DFT results

| formula | case | method | remark | Mo 3d5/2 core-level binding energy relative to EF (calibrated against one experimental peak) [eV] | ΔEB(Mo 3d5/2) relative to the substrate line [eV] | Mo 3d5/2 initial-state shift vs. the substrate line [eV] | final-state relaxation term in BE(Mo 3d5/2) − BE(substrate Mo 3d5/2) [eV] |
|---|---|---|---|---|---|---|---|
| Mo(110) (clean surface) | surface Mo atom (bonded to H and 10 Mo, and to C of the adsorbate; level with the adsorbate-free surface's top heavy atom; one of 2 alike) beside reacted NiCp2 (split into C10H9Ni (on Mo) and H (on Mo)), coverage 0.89 per nm² | r2SCAN ΔSCF on r2SCAN+rVV10 geometries | its lab check passed, but had no case like this; other products may be lower | 227.70 | -0.19 | -0.12 | -0.07 |